{"compound": "hexagonal Be2Hf", "space_group": "P6/mmm", "system": "gallium substituting for beryllium (Ga_Be), on 1 of 24 sublattice sites", "method": "DFT-PBEsol", "mean density of states in a window of roughly ±0.4 eV centred on E_F [states/eV per atom]": 0.555}
{"compound": "Ag2CdSiS4", "space_group": "Pmn21", "system": "O substituting for S (site 1 of 3), 1 in 16", "method": "r²SCAN+D3(BJ)", "ΔE_sub [eV]": -1.53}
{"compound": "Li2SnPb3Cl10", "space_group": "P1", "method": "DFT-PBEsol", "remark": "doubtful", "harmonic mean of the directional hole effective masses [m_e]": 1.522}
{"compound": "cubic barium telluride", "space_group": "Pm-3m", "system": "bromine substituting for tellurium (Br_Te), on 1 of 16 sublattice sites", "method": "DFT-PBEsol", "calculated largest E_g near the Fermi energy [eV]": 0.726, "calculated HOMO-LUMO gap [eV]": 0.000}
{"compound": "tetragonal FeWO4Cl", "space_group": "P4/nmm", "system": "neutral vacancy on the tungsten sublattice (V_W), calculated in a cell of 28 atoms", "method": "optB88-vdW", "remark": "not the ground state", "calculated HOMO-LUMO gap [eV]": 0.000}
{"compound": "triclinic Al6PAsSb4", "space_group": "P1", "system": "boron substituting for aluminum (B_Al) (site 6 of 6), on 1 of 24 sublattice sites", "method": "PET-OMat-S (machine-learned potential)", "ΔE_sub [eV]": 2.21}
{"compound": "orthorhombic Cu2SnTe3", "space_group": "Imm2", "system": "(010) facet, slab thickness = 12.9 Å", "method": "DFT-r2SCAN", "avg. NN distance r_NN [Å]": 2.574, "film thickness measured between the outermost atomic centers [Å]": 11.33, "minimum interatomic distance [Å]": 2.517}
{"compound": "tetragonal FeCo4", "space_group": "I4/m", "system": "(110) facet, slab thickness = 4.4 Å", "method": "PBEsol+DMFT", "calculated E_gap [eV]": 0.00}
{"compound": "CoGa2", "space_group": "I4/mmm", "system": "(100) surface, 7.9 Å film", "method": "r²SCAN+rVV10", "work function [eV]": 4.66}
{"compound": "orthorhombic Pt3Sn2", "space_group": "Cmcm", "system": "cadmium substituting for tin (Cd_Sn) (7-fold site), on 1 of 12 sublattice sites", "method": "MS-PBEl", "remark": "doubtful: it includes the strain energy of another functional's geometry", "ΔE_sub [eV]": 1.35}
{"compound": "tetragonal ZrTi7Au2Ag2", "space_group": "I4mm", "method": "EAM (force field)", "remark": "doubtful: it relaxed to a cell whose proportions differ from the given one's by over 8%", "isotropic aggregate V_S [km/s]": 1.863, "Θ_D (elastic) [K]": 237.1}
{"compound": "GaAlPSb", "space_group": "P2/m", "system": "neutral Ga vacancy, 32-atom cell", "method": "DFT-HSE06", "calculated HOMO-LUMO gap [eV]": 0.000}
{"compound": "Cr3Si-type Nb3Si", "method": "DFT-r2SCAN", "mean density of states in a window of roughly ±0.4 eV centred on E_F [states/eV per atom]": 1.023}
{"compound": "tetragonal CaAl2Se4", "space_group": "I422", "system": "(100) facet, slab thickness = 11.2 Å", "method": "DFT-HSE06", "avg. NN distance r_NN [Å]": 2.498, "film thickness measured between the outermost atomic centers [Å]": 10.30, "minimum interatomic distance [Å]": 2.384}
{"compound": "monoclinic MgCdSSe", "space_group": "Pm", "method": "mBEEF", "remark": "doubtful", "harmonic mean of the directional hole effective masses [m_e]": 0.758}
{"compound": "cubic SiC2N4", "space_group": "Pn-3m", "system": "platinum substituting for silicon (Pt_Si), on 1 of 8 sublattice sites", "method": "vdW-DF2", "remark": "doubtful: it includes the strain energy of another functional's geometry", "ΔE_sub [eV]": 8.54}